crystal & space group & system & functional & remark & result \\
\hline
tetragonal SrTiO3 & I4/mcm & Ag on Ti's site, charge 0, spin 1/2, about C1 symmetry, nucleus: Sr with 12 O at 2.57 to 2.95 Å, 3.39 Å from the atom with the most spin, mean of 2 alike & r2SCAN on HSE06 geometries & this charge is never the stable one; some of the distortion may be the host's own; the isotropic part lacks core polarization & isotropic ⁸⁷Sr hyperfine coupling a 1.35 MHz; axial ⁸⁷Sr hyperfine coupling b (A∥ = a + 2b) -0.02 MHz \\
baddeleyite-type HfO2 & - & Tc on Hf's site, charge +1, spin 1, about C1 symmetry, nucleus: O with 1 Tc at 2.13 Å, 3 Hf at 2.19 to 2.27 Å and 2 O at 2.42 to 2.44 Å, 2.13 Å from the atom with the most spin & HSE06 & - & principal ¹⁷O hyperfine value (smallest in size) -0.25 MHz; principal ¹⁷O hyperfine value (middle in size) -2.46 MHz; principal ¹⁷O hyperfine value (largest in size) 8.95 MHz; core-polarization part of the isotropic ¹⁷O hyperfine coupling -1.25 MHz \\
amorphous In-Ga-Zn oxide (In:Ga:Zn = 1:3:2) & - & Ga atom (neighbours O at 1.83, 1.83, 1.85 and 1.95 Å; nearest metal Ga at 2.95 Å; 2.27 Å from the defect) at interstitial H (charge +1; as a hydroxyl; nearest metals Ga at 2.3 Å, Zn at 2.4 Å, Zn at 2.5 Å, Zn at 2.7 Å and Ga at 2.9 Å) & r2SCAN ΔSCF & not checked against measurements; a learned potential made the glass; includes a lasting rearrangement of the glass; without the cell's charged background, about 0.2 eV higher per unit of positive charge & core-level Ga 2p binding-energy shift (relative to its element's mean in the defect-free film) 0.59 eV \\
bare InP(110) & - & surface P atom (bonded to 3 In, and to Hf of the adsorbate; 0.1 Å below the adsorbate-free surface's top heavy atom) beside intact adsorbed Hf(NMe2)4, coverage 0.68 per nm² & r2SCAN on r2SCAN+rVV10 geometries & - & Bader charge of P (ground state) -1.08 e; Bader charge of P (with the core hole, counting its charge) -1.02 e \\
free-standing θ-Al$_2$O$_3$(001) slab (C2/m) with 6 cation layers & - & indexed on a 11.8 × 2.9 × 5.6 Å cell, bare & PBEsol on r2SCAN+rVV10 geometries & not checked against measurements & surface energy (mean of both faces) 1.92 J/m²; energy relative to the bulk α (corundum, R-3c) phase 435.6 meV per cation \\
thermal ALD of Cu on Cu(111) from [Cu(iPr-amd)]2, then H2 & - & doses: 10 Pa for 2 s then 100 Pa for 10 s, with 5 s purges, iPr-amd: N,N'-diisopropylacetamidinate & a mean-field microkinetic model on rev-vdW-DF2 (worse than guessing on published processes) & this model missed its lab check; the precursor already loosens a ligand as it lands; the model has no sink for the precursor's carbon, so any that stays limits growth; rests on which adsorbates are assumed to crowd each other; near this end, growth that counts as self-limited may still rise with the dose & lowest temperature of the ALD window (scanned from 50 to 400 °C) 75 °C \\
reaction Cu(cod)* → Cu(cyclo[CH2CH2CHCHCH2CHCHCH])* + H* on Al/Cu-terminated η2-CuAl(001) (axes b < c < a) & - & cod: 1,5-cyclooctadiene & harmonic transition-state theory on rev-vdW-DF2 & this method missed its lab check on barriers; the barrier may be too low, as DFT didn't follow the whole path & log10 of the forward rate constant in s⁻¹ (200 °C) 3.0; log10 of the forward rate constant in s⁻¹ (300 °C) 4.8; log10 of the forward rate constant in s⁻¹ (400 °C) 6.1; log10 of the backward rate constant in s⁻¹ (300 °C, per site at unit coverages) 6.9 \\
amorphous In-Ga-Zn oxide (In:Ga:Zn = 2:3:1) & - & In atom (bonded to 6 O at 2.08 to 2.28 Å), defect-free, quenched sample 4 & r2SCAN with semicore states & such values missed their lab check, which had only other elements; a learned potential made the glass & quadrupole coupling C_Q of ¹¹⁵In 232 MHz \\
HfZrO4 & Pc & Ta on Hf's site next to a vacancy of Zr, polar orthorhombic phase, Hf and Zr in alternate (001) planes, charge -1, atom: O with 1 O at 1.49 Å and 1 Hf at 2.12 Å, 1.7 Å from the defect & HSE06 ΔSCF on r2SCAN geometries & such values missed their lab check & core-level O 1s binding-energy shift (relative to the same site in the perfect crystal) 1.39 eV; core-level O 1s binding-energy shift (relative to the mean over O's sites in the perfect crystal) 1.16 eV \\
lone Sn adatom at a square-microfaceted A step on Co(0001) & - & - & transition-state theory on r2SCAN+rVV10 with RPBE's prefactor & this method missed its lab check on barriers & rate per path of hopping along the step's foot (25 °C) 7.5e+08 s⁻¹; rate per path of hopping along the step's foot (100 °C) 3.6e+09 s⁻¹; rate per path of hopping along the step's foot (250 °C) 2.1e+10 s⁻¹; rate per path of hopping along the step's foot (400 °C) 5.6e+10 s⁻¹ \\
reactant complex of the gas-phase oxidative addition Ru(Me-amd)2(CO) + CH4 → RuH(Me-amd)2(CH3)(CO) & - & singlet; Me-amd: N,N'-dimethylacetamidinate & ωB97M-V//ωB97X-D3(BJ) & not checked against measurements & enthalpy at 298 K relative to the separated reactants -24.0 kJ/mol \\
gaseous GaMe(tBu) & - & name: (tert-butyl)(methyl)gallium & binary-encounter-Bethe (BEB) theory on G0W0 levels//ωB97X-D3(BJ) & not checked against measurements & total electron-impact ionization cross section at 8 eV 0.203 Å²; total electron-impact ionization cross section at 10 eV 0.725 Å²; total electron-impact ionization cross section at 12 eV 1.38 Å²; total electron-impact ionization cross section at 15 eV 3.34 Å²; total electron-impact ionization cross section at 20 eV 7.70 Å²; total electron-impact ionization cross section at 30 eV 13.7 Å² \\
amorphous oxide of Ga and Zn in the atomic ratio 2:1 & - & O atom (neighbours Ga at 1.86 Å (which has 4 O), Zn at 1.98 Å (4 O), Zn at 2.00 Å (5 O)), defect-free, quenched sample 3 & HSE06 ΔSCF on r2SCAN geometries & not checked against measurements; a learned potential made the glass & core-level O 1s binding-energy shift (relative to its element's mean in the defect-free film) -0.84 eV \\
bare TiN(100) surface & - & ordered monolayer of the alcohol C4H10O (R-OH → RO* + ½ H2, R = butyl), 3.74 molecules per nm², 1 per cell & rev-vdW-DF2 & this kind of calculation missed its lab check & monolayer thickness (from the uncoated surface's top atom to the molecules', not counting H) 4.4 Å \\
the aqueous cleavage of the Si-C bond of SiF3-CH2Si(OH)3 (a cluster model of SiC or SiCO) by HF2⁻ & - & 3 further explicit waters, etchant at 1 mol/L, associative path & r2SCAN-D4/SMD//B3LYP-D4 & this method missed its lab check; the change with temperature is unreliable & log10 of the Eyring rate per bond in s⁻¹ (80 °C, 1 mol/L of etchant) -1.0 \\
the reaction AlCl3* → AlCl2* + Cl* on Al/Ni-terminated NiAl(110) precovered with 3.0 (EtCp) per nm² & - & 1.64 nm² cell & RPBE//rev-vdW-DF2 & any barrier to entering the layer is left out & energy of the transition state relative to the gas-phase reactant 0.21 eV \\